LuAgTe2 (space group P-3m1), (10-10) surface, 11.1 Å film / r2SCAN+SOC / ionization energy 5.19 eV